Computed values

beta-Si3N4, Si–Ti complex (SiN–TiSi), lowest formation energy configuration for each q; hybrid DFT (HSE06) (remark: not checked against measurements); relaxation volume (charge 0): 4.8 Å³
Al(N(CH3)2) adsorbed on Al/Cu-terminated θ-CuAl2(101); optB88-vdW//rev-vdW-DF2 (remark: the same calculation in rev-vdW-DF2 missed its lab check); formation energy (against Al(s), CH4(g), NH3(g) and H2(g)): 0.74 eV
Si3Ge:B (P-4m2, [B] = 3.8×10²⁰ cm⁻³, 1.04% of Si sites), ordered alloy, periodic array of neutral dopants, site beside 4 Si, at the undoped r2SCAN lattice, a competing form, moved to the site beside 2 Si and 2 Ge, site symmetry mm2; DFT (r2SCAN) (remark: not checked against measurements); energy relative to the preferred form with site symmetry -42m: 0.12 eV; mean nearest-neighbor distance of B: 2.123 Å; shortest nearest-neighbor distance of B: 2.091 Å; longest nearest-neighbor distance of B: 2.154 Å; displacement of B from the lattice site: 0.02 Å
InAl3As4 [P-43m], Mg replacing Al (MgAl), chemically ordered alloy; hybrid DFT (HSE06); distance from the Mg atom to its nearest neighbour, As (charge 0): 2.56 Å; displacement of the Mg atom from the lattice site (charge 0): 0.04 Å
gas-phase reaction [Sc(OMe)3]2 → 2 Sc(OMe)3; a collision-limit estimate on r²SCAN-D4//PBE0-D3(BJ) (remark: not checked against measurements); log10 of an upper bound on the high-pressure rate constant in s⁻¹ (200 °C): -7.7; log10 of an upper bound on the high-pressure rate constant in s⁻¹ (300 °C): -2.9; log10 of an upper bound on the high-pressure rate constant in s⁻¹ (400 °C): 0.5
splitting of CHC(CH)O* into CHCO* + CH* on the mixed aluminum/ruthenium-terminated RuAl(110) surface; RPBE//rev-vdW-DF2 (remark: not checked against measurements); reaction energy (each species adsorbed separately): -0.46 eV
TaCl5 adsorbed on bare hexagonal La2O3(0001), not dissociated, surface concentration 0.83E14 cm-2; r²SCAN+rVV10 (remark: not checked against measurements); adsorption energy (negative if bound): -3.42 eV
near-surface S out-diffusion in Ti(0001), absorbed S (up to 2.15 Å deep) to adsorbed, each in its lowest-energy site, 1.9 atoms/nm²; RPBE + harmonic transition-state theory on rescaled rev-vdW-DF2 geometries and vibrations (remark: not checked against measurements; magnetic, but relaxed without spin; a whole plane shifted sideways, so it may depend on the slab's size; rough, as the saddle is mainly a motion of other atoms); log10 of the rate constant in s⁻¹ (200 °C): 11.1; log10 of the rate constant in s⁻¹ (300 °C): 11.4; log10 of the rate constant in s⁻¹ (400 °C): 11.7